First-principles data

At the RPBE//rev-vdW-DF2 level, the dissociation of adsorbed COOH into adsorbed COH and O on Rh(100) (remark: not checked against measurements) shows a reaction energy (each species adsorbed separately) of 0.16 eV.
According to HSE06, a C_La center in A-La2O3 (total magnetic moment 1 μB for q = 0 and 0 μB for q = -1, metastable configuration at q = 0) (remark: it has rearranged away from the named sites; one charge is never the lowest (negative U); such values missed their lab check) has a relaxation energy (charge 0, from the geometry of charge -1) of 1.89 eV and a relaxation energy (charge -1, from the geometry of charge 0) of 1.94 eV.
At the r2SCAN level, a Zn atom (with a share of the trapped electrons; neighbours O at 1.94, 2.04 and 2.19 Å; nearest metal Ga at 2.47 Å; 3.65 Å from the defect) at interstitial H (charge -1; as a hydroxyl; nearest metals Zn at 2.5 Å, Ga at 2.5 Å, Zn at 2.6 Å, Zn at 2.7 Å and Zn at 3.0 Å) in amorphous Ga-Zn-O with Ga:Zn = 1:2 (remark: a learned potential made the glass; metals trap two of the electrons, and in HSE06 such forms are almost never as stable as charge +1; includes a lasting rearrangement of the glass) shows a gain of s electrons in the atom's sphere (relative to the same atom without the defect) of 0.05.
According to LAK on r2SCAN geometries, an O atom (bonded to 1 Ga and 3 Zn; 2.69 Å from the defect) at interstitial H (charge -1; as a hydroxyl; nearest metals Ga at 2.5 Å, Zn at 2.5 Å, Zn at 2.6 Å, Ga at 2.7 Å and In at 2.9 Å) in amorphous In-Ga-Zn-O (In:Ga:Zn = 1:3:2) (remark: such values missed their lab check; a learned potential made the glass; metals trap two of the electrons, and in HSE06 such forms are almost never as stable as charge +1; includes a lasting rearrangement of the glass) has a quadrupole coupling C_Q of ¹⁷O of 2.79 MHz.
According to LDA, antipolar orthorhombic (Pbca) HfO2 with Gd on 6.25% of the cation sites and compensating vacancies on 1.56% of the O sites (clamped to the polar phase's (001) plane at 0% biaxial strain, in its own lowest orientation, one quasi-random Hf30Gd2O63 cell) (remark: not checked against measurements) has a shortest edge of the pseudocubic cell of 4.996 Å, a middle edge of the pseudocubic cell of 5.022 Å and a longest edge of the pseudocubic cell of 5.199 Å.
According to rev-vdW-DF2, Mo in place of one Si atom 2.8 Å below the Si/Ti-terminated C54-TiSi2(131) surface (axes a < b < c) has a height of Mo above the clean surface's top atoms of -3.00 Å, a displacement of Mo from the lattice site of 0.28 Å, a distance from Mo to the nearest Si of 2.59 Å, a distance from Mo to the nearest Ti of 2.59 Å, a Bader charge of Mo of -0.19 e and a largest displacement of a host atom of 0.22 Å.
According to r2SCAN, Nb segregated to the coincidence interface between Ru(0001) and Ta-terminated TaN(0001) in the WC structure (1 solute per 1.01 nm², 16:13 surface unit cell match, twist angle 13.9°, TaN strain 2.2% and 2.2%) (remark: this method missed its lab check; an idealized interface, with no sites tried inside the TaN; the host has moments that may be an artifact; the conductor would break within itself first) has a Rice-Wang change in the work of separation per solute atom (negative if embrittling) (solute on the Ru fracture surface) of -0.37 eV and a change in the work of separation per area (solute on the Ru fracture surface) of -0.06 J/m².
According to HSE06+D3(BJ)//r2SCAN+rVV10, a single Bi adatom on monolayer 1T-ZrS2 (remark: the same calculation in r2SCAN+rVV10 missed its lab check on metal adatoms) has an adsorption energy from the free atom (negative if bound) of -0.961 eV.